Calculations on the (102) surface of BeAl2SiN4 (space group I-42m, No. 121) (BeAl2SiN4-terminated, with BeAl2SiN4 beneath) with DFT (r2SCAN) yield an outward displacement of the outermost N atoms relative to the slab centre of -0.02 Å, an outward displacement of the outermost Al atoms relative to the slab centre of -0.15 Å, an outward displacement of the outermost Si atoms relative to the slab centre of -0.26 Å and an outward displacement of the outermost Be atoms relative to the slab centre of -0.24 Å. With DFT (r2SCAN), we obtain for the (100) surface of RuAsTe (space group P21/c) (ending in Te over Ru) an outward displacement of the outermost Te atoms relative to the slab centre of 0.04 Å. With r2SCAN+rVV10, we obtain for the (110) surface of thulium antimonide (TmSb) (space group Fm-3m, No. 225) (TmSb-terminated, with TmSb beneath) an outward displacement of the outermost Tm atoms relative to the slab centre of -0.22 Å and an outward displacement of the outermost Sb atoms relative to the slab centre of 0.18 Å. Calculations on the (001) surface of NpPt (space group Cmcm) (ending in NpPt over NpPt) with DFT (r2SCAN) yield an outward displacement of the outermost Pt atoms relative to the slab centre of -0.17 Å and an outward displacement of the outermost Np atoms relative to the slab centre of -0.08 Å. With DFT (r2SCAN), we obtain for the (20-1) surface of antimony(V) oxide (Sb2O5) (space group C2/c, No. 15) (terminated by O (out of 3 O), with half a layer of Sb, O, 2 O (out of 3 O) and O beneath) (remark: The electron affinity lies outside the usual range, so it may be wrong) an outward displacement of the outermost O atoms relative to the slab centre of 0.50 Å. Calculations on the (010) surface of Mg2WO5 (space group Cmcm, No. 63) (terminated by 2 O, with 2 Mg beneath) with DFT (r2SCAN) yield an outward displacement of the outermost O atoms relative to the slab centre of 0.03 Å. Calculations on the (100) surface of SrOsO3 (space group Pnma) (ending in 2 O over Sr) with DFT (r2SCAN) yield an outward displacement of the outermost O atoms relative to the slab centre of 0.05 Å. Calculations on the (001) surface of Y2NbRu2 (space group Immm) (ending in Y over NbRu2) with DFT (r2SCAN) yield an outward displacement of the outermost Y atoms relative to the slab centre of -0.24 Å. Calculations on the (011) surface of Cs2CrH4F10 (space group P21/c) (ending in HF (out of HF2) over F (out of HF2) and CsH2F) with r2SCAN+U yield an outward displacement of the outermost F atoms relative to the slab centre of 0.12 Å and an outward displacement of the outermost H atoms relative to the slab centre of -0.94 Å. Calculations on the (001) surface of NiSi3P3 (space group P21) (ending in Si over SiP) with DFT (r2SCAN) yield an outward displacement of the outermost Si atoms relative to the slab centre of 0.04 Å. Calculations on the (10-14) surface of CaFe2Sb2(PO4)6 (space group R-3, No. 148) (terminated by half a layer of O, with 2 O and FeSb beneath) with r2SCAN+U yield an outward displacement of the outermost O atoms relative to the slab centre of 0.00 Å. With DFT (r2SCAN), we obtain for the (10-12) surface of BaHfV2O8 (space group P-3m1, No. 164) (O-terminated, with O beneath) an outward displacement of the outermost O atoms relative to the slab centre of -0.67 Å. Calculations on the (201) surface of Ce2Pt2In (space group P4/mbm, No. 127) (Pt-terminated, with Ce beneath) with DFT (r2SCAN) yield an outward displacement of the outermost Pt atoms relative to the slab centre of -0.31 Å. With r2SCAN+rVV10, we obtain for the (010) surface of Cs3HgBr5 (space group Pnma, No. 62) (Cs-terminated, with Br beneath) an outward displacement of the outermost Cs atoms relative to the slab centre of -0.34 Å. Calculations on the (110) surface of monoclinic cobalt metagermanate (O-terminated, with Co beneath) with r2SCAN+U yield an outward displacement of the outermost O atoms relative to the slab centre of 0.01 Å. With DFT (r2SCAN), we obtain for the (10-10) surface of hexagonal Laves phase ScRu2 (Sc2Ru-terminated, with 2 Ru beneath) an outward displacement of the outermost Sc atoms relative to the slab centre of -0.07 Å and an outward displacement of the outermost Ru atoms relative to the slab centre of 0.00 Å. With DFT (r2SCAN), we obtain for the (10-11) surface of Mg2Ni3Ga (space group R-3m) (ending in half a plane of Ni over Mg) an outward displacement of the outermost Ni atoms relative to the slab centre of -0.17 Å. With r2SCAN+rVV10, we obtain for the (110) surface of BaSb3 (space group C2/m, No. 12) (Sb-terminated, with Ba beneath) an outward displacement of the outermost Sb atoms relative to the slab centre of -0.27 Å. Calculations on the (11-21) surface of ScCo3Si2 (space group P6/mmm) (ending in half a plane of Co over ScCo2Si2) with DFT (r2SCAN) yield an outward displacement of the outermost Co atoms relative to the slab centre of -0.49 Å. Calculations on the (10-11) surface of Y5Ge3 (space group P63/mcm, No. 193) (terminated by half a layer of Y, with Ge, Y, YGe, Y, Ge and 2 Y beneath) with DFT (r2SCAN) yield an outward displacement of the outermost Y atoms relative to the slab centre of -0.34 Å. With DFT (r2SCAN), we obtain for the (001) surface of LaPtSi2 (space group Cmcm, No. 63) (LaPtSi2-terminated, with LaPtSi2 beneath) an outward displacement of the outermost La atoms relative to the slab centre of -0.01 Å and an outward displacement of the outermost Pt atoms relative to the slab centre of -0.06 Å. With DFT (r2SCAN), we obtain for the (011) surface of ordered W0.25Mo0.75 (space group Immm, No. 71) (terminated by half a layer of Mo, with Mo and W beneath) an outward displacement of the outermost Mo atoms relative to the slab centre of -0.24 Å. With DFT (r2SCAN), we obtain for the (001) surface of beta-AgCuPO4 (Ag-terminated, with O beneath) an outward displacement of the outermost Ag atoms relative to the slab centre of -0.40 Å. With DFT (r2SCAN), we obtain for the (111) surface of ZrCu2Zn (space group Fm-3m) (ending in half a plane of Zn over Cu) an outward displacement of the outermost Zn atoms relative to the slab centre of -0.31 Å.